DFT results

With HSE06 with spin-orbit coupling, we obtain for Sc₄GeSe₃ (I4/mmm, No. 139) a calculated electronic band gap of 0.00 eV.
With r2SCAN+rVV10, we obtain for Dy2PtSn (P21/m) (remark: 4f levels left out) a calculated electronic band gap of 0.00 eV.
With HSE06, we obtain for BaZnO₂ (P3₁21, No. 152) a calculated electronic band gap of 3.93 eV.
Calculations on Pb₇CdAl₁₆Te₃₂ (I422, No. 97) with HSEsol yield a calculated electronic band gap of 1.15 eV.